Compound; System; Method; Remark; Result
CsCl-type RuAl(110) with an ordered adlayer of one O atom per primitive surface cell; primitive in-plane cell; LAK + Boltzmann transport; "the same calculation in r2SCAN missed its lab check on pure metals; the layer's order was imposed; the layer has no moiré or disorder to scatter from"; "non-specularity 1 − p of electron scattering (0 if specular) 0.428; resistivity size-effect coefficient per surface, Δρ × t, thick-film limit, average over current directions 4.69 μΩ cm nm; excess resistivity × film thickness per surface, thick-film limit, for current flow along [001] 0.42 μΩ cm nm; excess resistivity × film thickness per surface, thick-film limit, for current flow along [1-10] 9.04 μΩ cm nm"
bcc W(100) with one adsorbed Al atom per cell; 161 Å² surface cell; LAK + Boltzmann transport; "the same calculation in r2SCAN missed its lab check; the bare face reconstructs in this cell"; "non-specularity 1 − p of electron scattering (0 if specular) 0.618; one surface's contribution to (ρ − ρ_0)d in a thick film 14.17 μΩ cm nm; non-specular (diffuse) scattering cross section per defect 41.2 Å²; Δ(ρt)/n_d with n_d in nm⁻² (clean surface as reference) 9.45 μΩ cm nm"
C adsorbed on fluorite-type AuAl2(110) (one atom per surface cell); surface area per cell: 153 Å²; LAK + Boltzmann transport; "the same calculation in r2SCAN missed its lab check on pure metals; the bare face reconstructs in this cell"; "non-specularity 1 − p of electron scattering (0 if specular) 0.755; resistivity size-effect coefficient per surface, Δρ × t, thick-film limit, average over current directions 13.42 μΩ cm nm; excess resistivity × film thickness per surface, thick-film limit, for current flow along [1-10] 14.09 μΩ cm nm; excess resistivity × film thickness per surface, thick-film limit, for current flow along [001] 12.76 μΩ cm nm; non-specular (diffuse) scattering cross section per defect 72.7 Å²; Δ(ρt)/n_d with n_d in nm⁻² (clean surface as reference) 12.93 μΩ cm nm"
Ru adatom on fcc Ir(100), one per surface cell; surface area per cell: 118 Å²; r2SCAN + Boltzmann transport; this method missed its lab check; "non-specularity 1 − p of electron scattering (0 if specular) 0.532; one surface's contribution to (ρ − ρ_0)d in a thick film 3.95 μΩ cm nm; non-specular (diffuse) scattering cross section per defect 31.4 Å²; Δ(ρt)/n_d with n_d in nm⁻² (clean surface as reference) 2.33 μΩ cm nm"
Al-terminated CsCl-type NiAl(100) with one adsorbed Ni atom per cell; 131 Å² surface cell; LAK + Boltzmann transport; the same calculation in r2SCAN missed its lab check on pure metals; "non-specularity 1 − p of electron scattering (0 if specular) 0.233; one surface's contribution to (ρ − ρ_0)d in a thick film 2.63 μΩ cm nm; non-specular (diffuse) scattering cross section per defect 27.8 Å²; Δ(ρt)/n_d with n_d in nm⁻² (clean surface as reference) 3.14 μΩ cm nm"
Si-terminated fluorite CoSi2(111) with one adsorbed O atom per cell; cut with its top layer 0.77 Å above the next (Co) layer, 147 Å² surface cell; LAK + Boltzmann transport; the same calculation in r2SCAN missed its lab check on pure metals; "non-specularity 1 − p of electron scattering (0 if specular) 0.582; one surface's contribution to (ρ − ρ_0)d in a thick film 11.09 μΩ cm nm; non-specular (diffuse) scattering cross section per defect 41.7 Å²; Δ(ρt)/n_d with n_d in nm⁻² (clean surface as reference) 7.95 μΩ cm nm"
Mo(100) (bcc, clean flat surface); surface area per cell: 159 Å²; PBEsol + Boltzmann transport; "the same calculation in r2SCAN missed its lab check; the bare face reconstructs in this cell"; "non-specularity 1 − p of electron scattering (0 if specular) 0.619; one surface's contribution to (ρ − ρ_0)d in a thick film 7.58 μΩ cm nm; drift-momentum loss fraction 1 − p on electron scattering, as calculated before relaxation (specular = 0) 0.630; surface-scattering contribution to the resistivity–thickness product per surface, thick-film limit, for fully diffuse scattering (p = 0) 12.25 μΩ cm nm"
hcp Ru(0001) with one surface Ru vacancy per cell; surface area per cell: 101 Å²; r2SCAN + Boltzmann transport; this method missed its lab check; "non-specularity 1 − p of electron scattering (0 if specular) 0.531; one surface's contribution to (ρ − ρ_0)d in a thick film 3.80 μΩ cm nm; non-specular (diffuse) scattering cross section per defect 50.3 Å²; Δ(ρt)/n_d with n_d in nm⁻² (clean surface as reference) 3.60 μΩ cm nm"